Simulation summary

formula  symmetry  case  theory  electronic density of states near the Fermi level (within about 0.4 eV) [states/eV per atom]
A15 Mo3Sn  -  La incorporated on the Mo sublattice (La_Mo), 4.17% La  r²SCAN+D3(BJ)-ATM  0.556
Y2Pt4Ge3Si  P-4m2  neutral Si-on-Pt antisite (site 2 of 3), 30-atom cell  HSE  0.302
Hf4NbCN4  R3m  neutral N vacancy (V_N) (site 2 of 4), 30-atom cell  HSE  0.270
strontium scandium titanium oxide (Sr3ScTi2O9)  P-3m1  -  WC  0.425